Calculated properties

At the DFT (PBEsol) level, the (110) facet of tetragonal Y5Pd4In [P4/mmm, #123] (film thickness 4.9 Å) shows a specific surface energy of 1.06 J/m2.
At the mBEEF level, Sc substituting for Ir in NbIr [P4/mmm] (1 in 16) shows a N(E) within ~0.4 eV of EF of 0.730 states/eV per atom.
According to DFT (PBEsol), double perovskite MgLa2ZrO6 (remark: doubtful) has a hole effective mass mh* harmonically averaged over directions of 1.762 m_e.
According to rev-vdW-DF2, Nb substituting for Ta in TaWS2Te2 [P-6m2] (25% Nb) (remark: doubtful: the cells may differ in a second way, such as a distortion that only some of them made, so their differences needn't come from the stated change) has a N(E) within ~0.4 eV of EF of 0.582 states/eV per atom.
At the DFT (PBEsol) level, the (010) facet of monoclinic InAuZrTe3 [P21/m, #11] (film thickness 6.1 Å) shows an average nearest-neighbor distance of 2.774 Å, a film thickness (nucleus to nucleus) of 5.398 Å and a minimum distance between any two atoms of 2.645 Å.
According to r2SCAN+D4, S substituting for Br in RbZn2BO3Br2 [R32] (1 in 8) has a substitution energy E_sub of 2.89 eV.
At the HISS+SOC level, the (10-10) facet of hexagonal AuRhO2 [P63/mmc, #194] (film thickness 10.6 Å) shows an ionization energy of 5.34 eV.
According to r2SCAN+D3(BJ), a sheet of HfZrS2Se2 [C2/m] (3 layers) has an electron affinity χ of 5.20 eV.
At the vdW-DF level, Cd substituting for Au in KAuC2 [P4/mmm] (1 in 8) (remark: doubtful: it includes the strain energy of another functional's geometry) shows a substitution energy E_sub of 1.65 eV.
According to r2SCAN+rVV10, the (001) facet of monoclinic TiMnO4 [P2/c, #13] (film thickness 4.9 Å) (remark: not the ground state) has an electron affinity χ of 5.90 eV.
At the r2SCAN+D3(BJ) level, trigonal ZrSnS2Se2 [P-3m1, #164] shows a unit cell dimension a of 3.727 Å and a unit-cell parameter c of 12.04 Å.
At the vdW-DF2 level, the (11-20) facet of trigonal Fe5Co [P-3m1, #164] (film thickness 5.9 Å) shows a total magnetic moment per atom of 2.35 μB per atom.